DFT results

| formula | symmetry | system | theory | remark | result |
|---|---|---|---|---|---|
| Mg2CdZn2Se5(11-20) surface | R3m | 6.2-Å-thick slab | hybrid DFT (HSE06) | - | CBM depth below vacuum 3.37 eV |
| CsClF(110) surface | I4/mmm | 9.0-Å-thick slab | DFT (PBEsol) | - | CBM depth below vacuum 2.90 eV |
| Cs2NaTiBr6(110) surface | Fm-3m | 7.7-Å-thick slab | PET-OMat-S (machine-learned potential) | - | surface energy γ 0.13 J/m2 |
| TiTaWAl(110) surface | F-43m | 9.0-Å-thick slab | r2SCAN+SOC | - | calculated energy band gap 0.00 eV |
| Sc3Ni2Ga | P4/mmm | - | HISS | - | N(E) within ~0.4 eV of E_F 0.453 states/eV per atom |
| V13Pd3 | Amm2 | Va_V^0 (site 3 of 7), calculated in a cell of 32 atoms | DFT (r2SCAN) | - | mean outward relaxation of the nearest neighbours around the defect -0.021 Å; maximum host-atom displacement Δr_max 0.108 Å |
| A-type Y2O3 | P-3m1 | Ag substituting for Y, 1 in 12 | MS0 | - | total spin magnetic moment of the cell 2 μ_B; highest spin magnetic moment among all atomic sites 0.612 μ_B |
| FeZrBr6 | C2/m | Cr_Fe, 1 of 4 replaced | r2SCAN0 | - | calculated E_LUMO − E_HOMO 1.910 eV; total spin magnetic moment of the cell 0.000 μ_B; highest spin magnetic moment among all atomic sites 3.748 μ_B |
| Mg2Cd2S3Se | Cm | - | hybrid DFT (HSE06) | - | shortest nearest-neighbor distance 2.464 Å |
| Ti4GaGeN2 | P-6m2 | Zn_Ga, 1 of 4 replaced | r2SCAN+rVV10+SOC | - | N(E) within ~0.4 eV of E_F 0.459 states/eV per atom |
| CaCu2AlS4 | I-42m | Ga_Al, 1 of 4 replaced | DFT (r2SCAN) | - | N(E) within ~0.4 eV of E_F 0.359 states/eV per atom |
| LaZnAl | P4/nmm | - | v2-sregTM | - | N(E) within ~0.4 eV of E_F 0.785 states/eV per atom |
| IrRhCo2 | I-4m2 | Fe_Rh, 1 of 9 replaced | DFT (PBEsol) | doubtful | substitution energy E_sub -0.10 eV |
| Ta2W5(0001) surface | R-3m | 12.9-Å-thick slab | rMS-RPBEl | - | E_vac − E_F 4.03 eV |
| Nb6ON5 | I4/mmm | - | DFT (r2SCAN) | - | ΔH_f -1.05 eV/atom |
| GaAlSb2 | C222 | - | SOGGA11 | - | calculated widest band gap in the vicinity of the Fermi level 0.582 eV; calculated E_LUMO − E_HOMO 0.582 eV |
| TiNi4Au | F-43m | - | r2SCAN+rVV10 | - | N(E) within ~0.4 eV of E_F 0.700 states/eV per atom |
| WMo4Rh5 | P4/mmm | Pd_Rh (site 3 of 3), 20% Pd substitution | DFT (r2SCAN) | - | a-axis lattice constant 2.722 Å; c-axis length 19.74 Å; ⟨d_NN⟩ (dopant site, 12-fold coordination) 2.788 Å; ΔV/V (per-atom volumes) 0.748 % |
| Co3CuAl4(110) surface | P2/m | 11.5-Å-thick slab | AM05 | doubtful: it includes the strain energy of another functional's geometry | surface energy γ 2.17 J/m2 |
| Pb5Sn3SSe7 | Pm | Pb_Se^0 (site 1 of 7), 32-atom cell, chemical potentials of the pure elements | TM | doubtful: it includes the strain energy of another functional's geometry | defect formation enthalpy ΔH_f 2.41 eV |
| Nb5Ru3(110) surface | P4/mmm | 9.0-Å-thick slab | PET-OMAD-S (machine-learned potential) | - | surface energy γ 2.23 J/m2 |
| Cu2Sn2As2PSb | P1 | - | hybrid DFT (HSE06) | - | calculated energy band gap 0.00 eV |
| TaNbFe6 | P4/mmm | - | DFT (PBEsol) | - | calculated energy band gap 0.00 eV |
| CdZn3Se3Te | R3m | - | DFT (r2SCAN) | - | elastic stiffness coefficient c44 20.60 GPa; highest zone-center phonon frequency of the computed cell 197.1 cm-1; VRH Poisson's ratio 0.316; aggregate compressional wave velocity V_P 4.030 km/s; transverse elastic wave velocity in the polycrystal 2.091 km/s; Debye temperature from elastic constants 236.8 K |
| In6AsSb5 | P4mm | neutral Sb vacancy (site 1 of 5), 24-atom cell, from the pure elements | rMS-RPBEl | doubtful: it includes the strain energy of another functional's geometry | defect formation enthalpy ΔH_f 0.57 eV |
| VCrRu2 | P4/mmm | - | SevenNet-l3i5 (machine-learned potential) | - | average volume per atom 13.5 Å³ per atom |
| ZrFeNi3Pd | R3m | - | PET-OMat-S (machine-learned potential) | - | average volume per atom 13.7 Å³ per atom |
| La4PdAg3 | P4/mmm | Li substituting for Ag (14-fold site), 1 in 12 | SG4 | doubtful: it includes the strain energy of another functional's geometry | substitution energy E_sub 0.55 eV |
| Sc3In2AlN6 | P2/m | - | hybrid DFT (HSE06) | - | calculated widest band gap in the vicinity of the Fermi level 2.132 eV; calculated E_LUMO − E_HOMO 2.132 eV |
| Pt5S4Se5Te | P3m1 | Va_Pt^0 (site 2 of 5), calculated in a cell of 45 atoms | r2SCAN+D3(BJ) | - | N(E) within ~0.4 eV of E_F 0.283 states/eV per atom |
| MgZn7S5Se3 | Cm | Va_Zn^0 (site 1 of 7), calculated in a cell of 32 atoms | DFT (PBEsol) | doubtful | total spin magnetic moment of the cell 0.389 μ_B; highest spin magnetic moment among all atomic sites 0.071 μ_B |
| Co2PtSi2 | P4/mbm | - | MACE-MPA-0 (machine-learned potential) | - | elastic stiffness coefficient c44 62.64 GPa; VRH Poisson's ratio 0.367; aggregate compressional wave velocity V_P 5.602 km/s; transverse elastic wave velocity in the polycrystal 2.564 km/s; Debye temperature from elastic constants 377.2 K |